DFT results

When Mg3YbBaF10 (No. 14) is calculated with r²SCAN, the density is 5.10 g/cm³, the energy above competing phases is 48 meV/atom and the cohesive energy is 5.10 eV/atom. We ran r²SCAN on AlLu3YbSiO9 (No. 14) and found that its density is 7.66 g/cm³ and its cohesive energy is 6.81 eV/atom. When Tc7MoZr3Sc (No. 156) is calculated with r²SCAN, the density is 8.89 g/cm³, the energy above competing phases is 15 meV/atom, the cohesive energy is 6.20 eV/atom and the states at Fermi level is 0.96 per eV per atom. We ran r²SCAN on YSbS3 (No. 62) and found that its density is 4.33 g/cm³, its energy above competing phases is 57 meV/atom and its cohesive energy is 4.40 eV/atom. When InLiS2 (No. 141) is calculated with r²SCAN, the density is 4.06 g/cm³, the energy above competing phases is 79 meV/atom and the cohesive energy is 3.53 eV/atom. Measurements on InLiS2 (Pna21) find a density of 3.52 g/cm³ (single crystal, as-grown, yellowish). When Ge4SiS6 (No. 9) is calculated with r²SCAN+rVV10, the density is 3.26 g/cm³, the energy above competing phases is 123 meV/atom and the cohesive energy is 3.89 eV/atom. We ran r²SCAN on Pt2HgO6 (No. 58) and found that its density is 11.01 g/cm³, its cohesive energy is 3.49 eV/atom and its states at Fermi level is 0.593 per eV per atom. We ran r²SCAN on Ti4LaSr3N8 (No. 25) and found that its density is 5.11 g/cm³, its energy above competing phases is 18 meV/atom, its cohesive energy is 5.77 eV/atom and its states at Fermi level is 0.20 per eV per atom. We ran r²SCAN+U on UMnPb2O6 (No. 146) and found that its density is 9.07 g/cm³. When YC (No. 12) is calculated with vdW-DF3-opt2, the density is 4.37 g/cm³, the energy above competing phases is 87 meV/atom and the states at Fermi level is 0.39 per eV per atom. We ran r²SCAN on Pb5In4Ca (No. 65) and found that its density is 8.83 g/cm³, its energy above competing phases is 40 meV/atom, its cohesive energy is 2.71 eV/atom and its states at Fermi level is 0.44 per eV per atom. When In2NiSr6 (No. 189) is calculated with GGA-PBEsol, the density is 4.23 g/cm³ and the states at Fermi level is 1.04 per eV per atom. When CaOHBr (No. 186) is calculated with r²SCAN+rVV10, the density is 3.33 g/cm³, the energy above competing phases is 23 meV/atom and the cohesive energy is 4.40 eV/atom. When Sn23O44 (No. 12) is calculated with r²SCAN, the density is 6.74 g/cm³, the energy above competing phases is 8 meV/atom and the cohesive energy is 4.82 eV/atom. When SnGa2Tc (No. 113) is calculated with r²SCAN+rVV10, the density is 7.60 g/cm³, the energy above competing phases is -5 meV/atom and the cohesive energy is 4.26 eV/atom. When WSi12P6 (R-3) is calculated with r²SCAN, the density is 3.14 g/cm³, the energy above competing phases is 297 meV/atom, the cohesive energy is 4.30 eV/atom and the states at Fermi level is 0.25 per eV per atom. We ran r²SCAN+U on Cu2PdO4 (Imma) and found that its density is 6.59 g/cm³ and its energy above competing phases is 40 meV/atom. When Pt2PdS3 (No. 47) is calculated with r²SCAN, the density is 8.75 g/cm³, the energy above competing phases is 2 meV/atom and the cohesive energy is 4.57 eV/atom. We ran r²SCAN on VN (No. 139) and found that its density is 6.04 g/cm³, its energy above competing phases is 132 meV/atom, its cohesive energy is 5.95 eV/atom and its states at Fermi level is 0.68 per eV per atom. Measurements on VN (Fm-3m) find a cohesive energy of 293 kcal/mol. Measurements on VN (phase not stated) find a density of 6.13 g/cm³ (cubic). When LiNbO3-type TiNiO3 is calculated with r²SCAN, the density is 5.14 g/cm³, the energy above competing phases is -4 meV/atom and the cohesive energy is 6.04 eV/atom. Experimentally, TiNiO3 (hexagonal, R-3) has a density of 5 g/cm³ (298 K). When BeSiN2 (No. 115) is calculated with r²SCAN+rVV10, the density is 3.28 g/cm³, the energy above competing phases is 9 meV/atom and the cohesive energy is 6.02 eV/atom. When BeSiN2 (wurtzite, P63mc) is measured, the density is 3.24 g/cm³ (calculated from lattice parameters, X-ray). We ran r²SCAN on NiWB (No. 189) and found that its density is 13.65 g/cm³, its energy above competing phases is 105 meV/atom, its cohesive energy is 6.55 eV/atom and its states at Fermi level is 0.58 per eV per atom. When GaCdSbTe (No. 160) is calculated with r²SCAN, the density is 5.62 g/cm³ and the energy above competing phases is 43 meV/atom. When Y2O2(O2) (C2/m) is calculated with r²SCAN+rVV10, the density is 5.26 g/cm³, the energy above competing phases is -16 meV/atom and the cohesive energy is 6.64 eV/atom. When Hf2Au3NaO6 (No. 12) is calculated with r²SCAN, the density is 10.10 g/cm³, the energy above competing phases is 81 meV/atom and the cohesive energy is 5.55 eV/atom. When CdGa4ON4 (P3m1) is calculated with r²SCAN, the density is 6.34 g/cm³, the energy above competing phases is 42 meV/atom and the cohesive energy is 4.16 eV/atom. When Ga4Mg7Ba2Rb2F24 (No. 164) is calculated with r²SCAN, the density is 4.34 g/cm³, the energy above competing phases is 121 meV/atom and the cohesive energy is 4.60 eV/atom. We ran r²SCAN on Zn2Ti4N (No. 227) and found that its density is 5.79 g/cm³, its energy above competing phases is 83 meV/atom, its cohesive energy is 4.49 eV/atom and its states at Fermi level is 0.69 per eV per atom. When BaAs2O6 (No. 162) is calculated with r²SCAN, the density is 5.22 g/cm³, the energy above competing phases is -48 meV/atom and the cohesive energy is 4.67 eV/atom. When chalcopyrite ZnSiSb2 is calculated with r²SCAN+rVV10, the density is 5.16 g/cm³, the energy above competing phases is 40 meV/atom and the cohesive energy is 3.02 eV/atom. When GaLiGe2Si5As2 (No. 8) is calculated with r²SCAN+rVV10, the density is 3.73 g/cm³ and the cohesive energy is 4.07 eV/atom. When HgAsP (No. 24) is calculated with r²SCAN, the density is 7.01 g/cm³, the energy above competing phases is 48 meV/atom, the cohesive energy is 2.19 eV/atom and the states at Fermi level is 0.09 per eV per atom.